Within r²SCAN50, SrMgCdH₆ (No. 149) (remark: doubtful: it includes the strain energy of another functional's geometry) is found to have an energy of mixing from SrMg2H6 and SrCd2H6 in the P-31m structure of 0.202 meV/atom.